First-principles data

* 4H-carborundum, complex of B incorporated on the C sublattice and F in an interstitial position, 4H polytype, charge -1, spin 1/2, on the quasi-cubic site of C, about Cs symmetry, nucleus: C with 4 Si at 1.86 to 1.93 Å, 4.49 Å from the atom with the most spin: DD-PBE0 on HSE06 geometries (remark: this charge is never the stable one) carbon-13 contact hyperfine coupling 4.05 MHz, anisotropic ¹³C HFC A_aniso (A∥ = A_iso + 2A_aniso) 1.86 MHz, spin-up minus spin-down electron count in the atom's Voronoi cell 0.015 electrons